Computed values

cubic Lu2S4Zn (Fd-3m, #227) / HSE06 / E_form -1.9 eV per atom
tetragonal NbPd (P4/mmm, #123) / linear response in r2SCAN / dimensionless e-ph coupling constant 0.55
hexagonal Ge3Sc5 (P63/mcm, #193) / r²SCAN / v_F 1.98 10⁵ m/s
cubic AgCl6Cs2Ga (Fm-3m, #225) / r2SCAN+rVV10 / density 4.13 g/cm3 / formation energy with respect to competing phases 11 meV per atom / energy of cohesion 3.27 eV per atom
rhombohedral CsO6Te2 (R-3m, #166) / r²SCAN / largest principal effective mass of holes 2.96 m_e / energy separation between the highest and second-highest valence bands at the VBM k-point 1.83 eV / minimum interband spacing to the next-higher band over near-edge electron states 1.82 eV / smallest energy separation to the next band among states near the valence band maximum 1.72 eV / energy of the lowest opposite-spin conduction state above the conduction band minimum 0.00 eV / splitting between the spin-up and spin-down valence band maxima 0.00 eV
tetragonal HLiPd (I41md, #109) / r²SCAN / r2SCAN logarithmically averaged phonon energy ħω_log 29.1 meV / r2SCAN London penetration depth λ_L in the clean limit 59 nm / coherence length ξ of the defect-free superconductor calculated with the r2SCAN functional 199 nm / spread of SC gap Δ(k) over the FS, r2SCAN 64 % / electron–phonon coupling constant times mean square phonon energy in r2SCAN 2189 meV²
orthorhombic FInO (Fddd, #70) / r²SCAN / calculated Kane energy E_P of the lowest direct interband transition 0.87 eV
monoclinic BiNb2O8Y (C2, #5) / r²SCAN / net spin moment 0.0 μB per atom
orthorhombic AlO4Ta (Pbcn, #60) / G0W0@r2SCAN / lowest direct r2SCAN+G0W0 bandgap 5.64 eV / offset of the smallest direct gap above the band gap in G0W0 starting from r2SCAN 0.14 eV
rhombohedral B2Ge3O6 (R-3c, #167) / r2SCAN+rVV10 / larger of the average electron and hole effective masses 3.09 m_e / electron–hole mass asymmetry (larger mean mass divided by smaller) 1.09
S4Sc2Zn thiospinel / r2SCAN+rVV10 / min ω_opt(Γ) 100 cm⁻¹ / highest phonon frequency 405 cm⁻¹
Li2PdH4 (Cmce) / r2SCAN+rVV10 / net spin moment 0.0 μB per atom
monoclinic Cs2GeSe2Te (C2/m, #12) / r²SCAN / E_form -1.0 eV per atom
BeTe (P63mc) / r²SCAN / cell volume per atom 23 Å³ per atom
cubic AtCu (F-43m, #216) / r2SCAN+rVV10 / density 7.65 g/cm3 / formation energy with respect to competing phases 62 meV per atom
trigonal Al2Na2O7Sb2 (P-3m1, #164) / HSE06 / E_form -2.1 eV per atom
orthorhombic BrTl (Cmcm, #63) / r2SCAN+rVV10 / net spin moment 0.0 μB per atom
NbO2Br (Pnma) / r2SCAN+rVV10 / net spin moment 0.0 μB per atom
triclinic As2BaMgO7 (P-1, #2) / HSE06 / calculated minimum direct energy gap 5.39 eV
Mg2Ti3B2O4 (R-3m) / r²SCAN / density 4.51 g/cm3 / formation energy with respect to competing phases 94 meV per atom / energy of cohesion 6.06 eV per atom / DOS at the Fermi level 0.22 per eV per atom
monoclinic Bi2ClI5 (Cm, #8) / DD-RSH-CAM with spin-orbit coupling / calculated band-gap energy 2.0 eV
RbK2AsO4 (I-42m) / r²SCAN / E_form -1.8 eV per atom
monoclinic CaGeTe2 (Pm, #6) / Boltzmann transport with scattering in proportion to the density of states (r2SCAN's bands fitted to HSE06's, with spin-orbit coupling) / Seebeck coefficient α with DOS-proportional scattering at an n-type carrier density of 10²⁰ cm⁻³ and 600 K -74 μV/K / p-type Seebeck coefficient S (10²⁰ cm⁻³, 600 K, DOS-proportional scattering) 106 μV/K
HgCdCr2O8 (C2/m) / r2SCAN+rVV10 / pressure derivative of the average refractive index (dn/dP) 17.66 10⁻³ per GPa / max. stress optical coefficient (SOC) 43.9 per TPa / highest AO figure of merit for longitudinal acoustic waves 39.62 10⁻¹⁵ s³/kg / maximum Brillouin figure of merit n⁷p²/(ρv) 954 10⁻⁹ m² s/kg
cubic Al2Pd (Fm-3m, #225), wavelength: 633, thickness: 10 / PBEsol / smallest principal value of ħω_p 8.37 eV / ratio of the two largest principal plasma energies (smaller/larger) 1 / width of the transparency window above the lowest plasmon 0.00 eV / 633 nm reflectivity 90 % / −Re(ε)/Im(ε) at a wavelength of 633 nm 4.55 / L* 91
tetragonal NiPt2Si (I4/mcm, #140) / r²SCAN / cell volume per atom 13 Å³ per atom
LaZn2Al2 (I4/mmm) / PBEsol / E_form -0.5 eV per atom
orthorhombic InPb2S4Tl (Cmmm, #65) / r2SCAN+rVV10 / formation energy with respect to competing phases 27 meV per atom
tetragonal LiSb (P4/mmm, #123) / r²SCAN / E_form -0.5 eV per atom
trigonal In2S3 / r²SCAN / CBM effective mass 0.32 m_e
Sr2HfTe4 (Pbam) / r2SCAN+rVV10 / net spin moment 0.0 μB per atom
NaAlS2 (Cc) / r2SCAN+rVV10 / density 2.25 g/cm3 / formation energy with respect to competing phases -51 meV per atom / energy of cohesion 4.18 eV per atom